* TiNi$_2$Pd [P4/mmm, tetragonal]: MACE-MPA-0 (machine-learned potential) alloy formation enthalpy from the Pm$\bar{3}$m parent compounds TiPd$_3$ and TiNi$_3$ 45.48 meV per atom
* Sc5GeTe4 [I4/m]: r²SCAN electronic density of states near the Fermi level (within about 0.2 eV) 0.607 states/eV per atom
* NbRuCo4 [F-43m]: vdW-DF-C09 electronic density of states near the Fermi level (within about 0.4 eV) 1.439 states/eV per atom, degree of spin polarisation around E$_F$ -35.69 %, highest spin magnetic moment among all atomic sites 1.260 Bohr magnetons
* BaYAuTe3 [Cmcm]: GGA-PBEsol hole effective mass (harmonic mean over directions) 0.240 m_e, median of the energy distribution of optical transitions 3.368 eV